Calculated properties

r²SCAN+D3(BJ) predicts that an isolated sheet of ZrSn$_{2}$S$_{5}$Se [Cm] (2L) has a VBM depth below vacuum of 6.44 eV.